Computed values

TASK on r2SCAN geometries gives germanium-doped P6₃mc ZnO with 2.08% substitution on the zinc sublattice (8.8×10²⁰ dopant atoms/cm³) (periodic array of neutral dopants, at the undoped r2SCAN lattice, site symmetry 3m, no spin-orbit coupling) (remark: the same calculation in HSE06 missed its lab check; the Fermi level is uncertain) a Fermi level position with respect to the valence band edge (EF − Ev) of 3.288 eV and a blue shift of the absorption edge of 1.405 eV.